SnCdTe2 [R-3m], (11-20) surface, 8.6 Å film / PBE+D3(BJ) / vacuum work function: 4.29 eV
TaNb [Cmme], (010)-oriented surface, 4.7 Å film / AM05 / vacuum work function: 4.16 eV